B3LYP-D4/C-PCM predicts that the fourth intermediate in the aqueous cleavage of the Si-O bond of Si(OH)F2-OSi(OH)3 (a cluster model of SiO2) by H2F3⁻ (3 further explicit waters, etchant at 1 mol/L, associative path; at this point: adduct) has a Si–O distance to the leaving group of 1.904 Å.

B3LYP-D4/C-PCM gives the first transition state in the aqueous cleavage of the Si-O bond of Si(NH2)2(OH)-OSiH3 (a cluster model of silicon oxynitride) by F⁻ with NH4⁺ (3 further explicit waters, etchant at 1 mol/L, its parts already together, associative path; at this point: Si-O forms and H transfer) a Si–O distance to the leaving group of 1.621 Å, a magnitude of the imaginary frequency ν‡ of 60 1/cm, a forming Si–O bond distance of 2.966 Å and an angle between the incoming and leaving groups at the reaction center of 79 °.

B3LYP-D4/C-PCM gives the fifth intermediate in the aqueous cleavage of the Si-O bond of Si(NH2)3-OSiH3 (a cluster model of silicon oxynitride) by H2PO4⁻ (3 further explicit waters, etchant at 1 mol/L, associative path; at this point: adduct) a Si–O distance to the leaving group of 1.751 Å.

B3LYP-D4/C-PCM gives the second transition state in the aqueous cleavage of the Si-O bond of Si(SiH3)3-OH (a cluster model of silicon) by water (3 further explicit waters, in pure water, associative path; at this point: Si-O breaks and 2 H transfers) a Si–O distance to the leaving group of 1.835 Å and a magnitude of the imaginary frequency ν‡ of 575 1/cm.

B3LYP-D4/C-PCM gives the intermediate in the aqueous cleavage of the Si-O bond of Si(OSiH3)(CH3)2-OSiH3 (a cluster model of a low-k organosilicate) by HF with H3PO4 (3 further explicit waters, etchant at 1 mol/L, its parts already together, associative path; at this point: adduct) a Si–O distance to the leaving group of 1.857 Å, a new-bond length d(Si–F) of 1.840 Å and a new bond–leaving group bond angle of 172 °.

B3LYP-D4/C-PCM predicts that the first transition state in the aqueous cleavage of the Si-O bond of Si(OH)3-OAs(OH)2 (a cluster model of arsenic-doped oxide) by water (helped by NH3) (3 further explicit waters, etchant at 1 mol/L, associative path; at this point: Si-O forms and H transfer) has a Si–O distance to the leaving group of 1.665 Å, a magnitude of the imaginary frequency ν‡ of 709 1/cm, a forming Si–O bond distance of 1.952 Å and an angle between the incoming and leaving groups at the reaction center of 87 °.

B3LYP-D4/C-PCM predicts that the third transition state in the aqueous cleavage of the Si-O bond of Si(OSiH3)(OH)2-OH (a cluster model of SiO2) by HF with H3PO4 (3 further explicit waters, etchant at 1 mol/L, its parts already together, associative path; at this point: Si-O breaks) has a Si–O distance to the leaving group of 2.234 Å and a magnitude of the imaginary frequency ν‡ of 115 1/cm.

B3LYP-D4/C-PCM predicts that the first transition state in the aqueous cleavage of the Si-O bond of Si(OSiH3)3-OSiH3 (a cluster model of SiO2) by HF2⁻ with NH4⁺ (3 further explicit waters, etchant at 1 mol/L, its parts already together, associative path; at this point: Si-F forms) has a Si–O distance to the leaving group of 1.645 Å, a magnitude of the imaginary frequency ν‡ of 130 1/cm, a forming Si–F bond distance of 2.211 Å and an angle between the incoming and leaving groups at the reaction center of 81 °.

B3LYP-D4/C-PCM predicts that the first intermediate in the aqueous cleavage of the Si-O bond of Si(OH)F2-OSiH3 (a cluster model of SiO2) by acid hydrolysis with H3O⁺ (1 further explicit water, etchant at 1 mol/L, associative path; at this point: adduct) has a Si–O distance to the leaving group of 1.620 Å.

B3LYP-D4/C-PCM gives the fourth intermediate in the aqueous cleavage of the Si-O bond of SiF3-OAl(OH)2(H2O) (a cluster model of a silicate of Al) by HF with H3O⁺ (3 further explicit waters, etchant at 1 mol/L, its parts already together, associative path; at this point: adduct) a Si–O distance to the leaving group of 1.839 Å.

B3LYP-D4/C-PCM gives transition state 4 for hydrolytic Si-O bond scission in SiF$_{3}$-OSi(OH)$_{3}$, a cluster model of SiO$_{2}$, in water (2 further explicit waters, in pure water, associative path; at this point: Si-O breaks) a Si–O distance to the leaving group of 2.167 Å and a magnitude of the imaginary frequency ν‡ of 111 1/cm.